Formula & Space group & Theory & Computed Eg^dir [eV] \\
\hline
Lu2Mg3O6 & C2/c & hybrid DFT (HSE06) & 5.83 \\